DFT results

When an ordered monolayer of the thiol C11H22S (R-SH → RS* + ½ H2, R = undec-10-enyl) on pristine Co(0001) (5.44 molecules per nm², 2 per cell) is calculated with rev-vdW-DF2 (remark: not checked against measurements; uncertain by about 0.2 μB), the coating-induced spin moment change of the ferromagnetic slab is -0.5 μB per molecule.

When an ordered monolayer of the phosphonic acid C6H7O3P (R-PO(OH)2 → RPO3H* + ½ H2, R = phenyl) on pristine Ni(111) (4.81 molecules per nm², 2 per cell) is calculated with optB88-vdW on rev-vdW-DF2 geometries (remark: not checked against measurements; uncertain by about 0.2 μB), the coating-induced spin moment change of the ferromagnetic slab is 0.1 μB per molecule.